Calculated properties

low-density non-crystalline InGaZnO₄ (mass density 5.24 g/cm³), O atom (bonded to 2 In, 1 Ga and 1 Zn; 3.63 Å from the defect) at interstitial H (charge -1; as H on metal; nearest metals In at 1.8 Å, In at 2.8 Å, Ga at 3.0 Å, Zn at 3.2 Å and In at 3.3 Å) by HSE06 on r²SCAN geometries (remark: such values missed their lab check; a learned potential made the glass; usually not the lowest form at this charge; includes a lasting rearrangement of the glass) → electric quadrupole coupling constant C_Q of the O-17 nucleus -1.83 MHz